With r²SCAN, we obtain for a pair made of a Lu-on-Hf substitution and a Ta-on-Hf substitution in baddeleyite-type HfO2 (q = 0) (remark: such values missed their lab check) a ΔE_B(O 1s) w.r.t. perfect bulk (initial-state approx., 1 atom, 0.6 Å from defect center) of 0.26 eV, an initial-state O 1s BE shift vs. pristine bulk (one atom at 2.4 Å from the defect center, lower-valued of 2 distinct environments there) of -0.29 eV, an initial-state ΔE_B(O 1s) w.r.t. perfect crystal (one atom at r = 2.4 Å from defect center, higher-valued of 2 site types at this r) of 0.32 eV, a ΔE_B(O 1s) w.r.t. perfect bulk (initial-state approx., 1 atom, 2.5 Å from defect center) of -0.30 eV, a ΔE_B(O 1s) w.r.t. perfect bulk (initial-state approx., 1 atom, 2.8 Å from defect center) of 0.58 eV and an initial-state O 1s BE shift vs. pristine bulk (one atom at 2.9 Å from the defect center, lower-valued of 2 distinct environments there) of 0.15 eV.